Simulation summary

[LAK] cubic IrIn2 (Fm-3m), neutral native iridium interstitial, 24-atom cell: density of states within about 0.4 eV of the Fermi level = 0.400 states/eV per atom